First-principles data

[r²SCAN+D4+SOC] indium monotelluride [No. 166], nanosheet, 1-layer slab: ionization energy = 5.50 eV
[LDA] Ti2VCN2(110) surface [No. 139], 8.3 Å thick (remark: doubtful: it includes the strain energy of another functional's geometry): surface energy = 1.86 J/m2
[vdW-DF2] β-indium monoselenide, point defect Ir(In), substitution level 1/16 (remark: doubtful): net spin moment of the cell = 0.209 μB, largest spin moment on one atom = 0.128 μB
[HSE06+D3(BJ)] AsP3 [No. 160], point defect Si(As), substitution level 1/16: density of states within about 0.4 eV of the Fermi level = 0.107 states/eV per atom
[HSE06] CaMgIn(100) surface [No. 129], 13.3 Å thick (remark: doubtful): density of states within about 0.2 eV of the Fermi level = 0.405 states/eV per atom
[r2SCAN] Ru3RhAl4 [No. 123], point defect Cd(Al) (next to 4 Rh and 4 Ru), substitution level 1/16: substitution energy = 2.92 eV
[HSE03] TaIr2 [No. 141]: density of states within about 0.4 eV of the Fermi level = 0.373 states/eV per atom
[PET-OMAD-S (machine-learned potential)] LiNb4O6 [No. 47], point defect V(Nb)[0] (site 1 of 3), 33-atom simulation cell, with respect to the elemental phases: formation energy = 2.62 eV
[PBEsol] AgAuTe [No. 12]: formation energy = -0.02 eV/atom
[PBEsol] Rb2KRhF6(110) surface [No. 225], 9.4 Å thick: electron affinity = 2.78 eV
[HSE06] Au6CuSn12(0001) surface [No. 148], 7.6 Å thick: work function = 4.28 eV
[BEEF-vdW] Ag2ZnSnSTe3 [No. 8], point defect I(Te) (site 2 of 2), substitution level 1/12: theoretical widest gap near the Fermi level = 0.201 eV, theoretical gap between filled and empty levels = 0.000 eV
[r2SCAN] BaPd4BiP2 [No. 123], point defect Pd(P)[0], 32-atom simulation cell, with respect to the elemental phases (remark: doubtful): formation energy = 0.91 eV
[r2SCAN] MgCdSSe [Cm], Na substituting for Mg (next to 1 S and 3 Se), 1 in 8 (remark: doubtful: the moment doesn't fit the electron count, so bands are partly filled on this k-mesh): net spin moment of the cell = 0.782 μB, largest spin moment on one atom = 0.211 μB
[r²SCAN+D3(BJ)-ATM] ordered LiBr0.5I0.5(010) surface [No. 8], 10.8 Å thick (remark: doubtful: it includes the strain energy of another functional's geometry): surface energy = 0.24 J/m2
[r²SCAN+D3(BJ)-ATM] La2STe2 [No. 36], point defect Sb(Te) (10-fold site), substitution level 1/12: net spin moment of the cell = 1 μB, largest spin moment on one atom = 0.451 μB
[SevenNet-0 (machine-learned potential)] Ta3Nb5Pb [No. 44]: shear modulus (Hill average) = 17.96 GPa, Young's modulus (Hill average) = 51.87 GPa, highest zone-centre vibration of the computed cell = 168.2 cm⁻¹, energy of mixing from Nb8Pb and Ta8Pb in the I4/mmm structure = -9.104 meV/atom, Poisson's ratio (Hill average) = 0.444, longitudinal speed of sound in a polycrystal = 3.869 km/s
[r2SCAN] In3Ga3PAs5 [P1]: density = 5.306 g/cm³, mean distance to the nearest neighbour = 2.480 Å, lattice constant a = 7.161 Å, lattice constant b = 7.164 Å, lattice constant c = 7.165 Å, mean distance from Ga to its 4 nearest neighbours = 2.457 Å
[B3LYP] cinnabar mercury telluride (remark: doubtful: it relaxed to a cell whose proportions differ from the given one's by over 8%): theoretical widest gap near the Fermi level = 2.627 eV, theoretical gap between filled and empty levels = 2.627 eV; vs measured: HgTe (phase not stated): band gap = 0.0 eV (zero-gap material)
[HSE12s] SrFeO2Cl [C2/m], (110) surface, 10.8 Å film (remark: not the ground state; doubtful: it includes the strain energy of another functional's geometry): surface energy = 0.72 J/m2
[HSE06] Co2Pt2Cu(010) surface [No. 44], 5.4 Å thick: work function = 4.78 eV
[vdW-DF-cx] CaZnSn(110) surface [No. 216], 11.7 Å thick: density of states within about 0.2 eV of the Fermi level = 0.187 states/eV per atom
[LDA] CsClF6 [R-3], (11-20) surface, 3.9 Å film: surface energy = 0.19 J/m2
[PBEsol] ordered Hf0.5Zr0.5N [No. 194]: bulk modulus = 270 GPa